Task: estimate the HSE06 ΔSCF on r2SCAN geometries result for the nearest metal to an H on metal at an O vacancy holding two H (charge +2) in amorphous gallium zinc oxide with an atomic Ga:Zn ratio of 1:2 (remark: not checked against measurements; a learned potential made the glass; without the cell's charged background, about 0.2 eV higher per unit of positive charge).
Answer: Ga 2p core-level shift (CLS) averaged over 4 Ga sites and referenced to the mean Ga binding energy in the defect-free film 0.44 eV, Ga 2p BE shift vs. the defect-free film's Ga mean (lowest of 4 Ga sites) -0.04 eV and Eb(Ga 2p, highest of 4 Ga sites) − Eb(Ga 2p, defect-free film mean) 1.04 eV

Q: What does ωB97X-D3(BJ) give for the transition state of the gas-phase ligand metathesis of MoBr4 with SiH(CH3)3 yielding MoHBr3 and SiBr(CH3)3 (on the triplet potential energy surface)?
A: The d(Mo–Br) of the breaking bond is 2.56 Å, the Mo–Br Mayer BO (bond being broken) is 0.77, the d(Si–H) of the breaking bond is 1.76 Å, the Si–H Mayer BO (bond being broken) is 0.30, the distance between the Mo and H atoms of the bond being made is 1.70 Å and the forming-bond Mo-H Mayer BO is 0.61.